| Formula | Space group | System | Method | Remark | Work function Φ [eV] |
|---|---|---|---|---|---|
| (010)-oriented Sr2PbO4-type Mn2GeO4 surface | - | 9.3 Å thick | PBEsol | not the ground state | 4.0 |
| (101)-oriented RuCuAl4 surface | P4/mmm, #123 | 10.0 Å thick | PBEsol | - | 4.3 |
| (101)-oriented BaY2O2 surface | I4/mmm, #139 | 7.7 Å thick | LDA | - | 1.7 |
| (110)-oriented half-Heusler TaCoSn surface | - | 6.2 Å thick | r2SCAN | - | 4.5 |
| CaAuAs | - | (11-20) film, ca. 11 Å thick, in the ordered crystal's own setting | r2SCAN | - | 3.8 |
| (110)-oriented Ti3Fe2Pd surface | P4/mmm, #123 | 4.1 Å thick | HSE06 | - | 4.2 |
| (110)-oriented Mn3Co surface | P4/mmm, #123 | 7.9 Å thick | r2SCAN | doubtful | 4.4 |
| (010)-oriented TaNi4Ga surface | C2/m, #12 | 11.7 Å thick | r²SCAN+rVV10 | - | 4.7 |
| LaCoGe2 | - | (001) film, about 8 Å thick, with Fe for the outermost Co | PBEsol | - | 3.9 |
| (010)-oriented V3WRu2 surface | Cmmm, #65 | 19.1 Å thick | LDA | - | 5.0 |
| (100)-oriented Au8Ag3 surface | C2/m, #12 | 13.2 Å thick | HSE06 | - | 4.7 |
| RbCuFCl2 | I4/mcm | (100) surface, 14.6 Å film | r2SCAN | - | 6.3 |